Calculated properties

With PBEsol, we obtain for PdMn2Ti3 (space group P4/mmm, no. 123) (using the Hf3Mn2Pd cell parameters) a D(E) averaged from about 0.2 eV below to about 0.2 eV above EF of 0.584 states/eV per atom.